- Si3Ge2Sn (P3m1), +2.25% uniaxial strain along [1-100]: PET-MAD-S 1.6 (machine-learned potential) mean atomic volume 23.5 Å3/atom
- Sn4SeS3 (Pm-3m): LDA mean atomic volume 23.8 Å3/atom